| compound | space group | case | functional | result |
|---|---|---|---|---|
| In2Ga3P5 | I-4m2 | - | PET-OMat-S (machine-learned potential) | formation enthalpy -0.32 eV per atom |
| Nb<sub>2</sub>WCrN<sub>2</sub> | P4mm, no. 99 | - | r2SCAN | formation enthalpy -0.84 eV per atom |
| GaInAsSb | P3m1 | - | r2SCAN | formation enthalpy -0.29 eV per atom |
| Cd<sub>3</sub>Se<sub>2</sub>Te | P-3m1, no. 164 | - | PBE | volume per atom 25.1 Å^3/atom |
| Cs2AgCoF6 | Fm-3m | - | TPSS | magnetic moment 0.33 μ_B/atom |
| LaCu<sub>2</sub> | P6/mmm, no. 191 | at 2 GPa | r2SCAN | density of states within about 0.2 eV of the Fermi energy 0.562 states/eV per atom; mean carrier speed at the Fermi energy 5.804 10⁵ m/s |
| SrBeO<sub>2</sub> | Cmcm, no. 63 | - | MACE-MPA-0 (machine-learned potential) | volume per atom 11.5 Å^3/atom |
| ZrBr4 | P2/c | - | HSE06@PBE | theoretical E<sub>g</sub> 4.17 eV |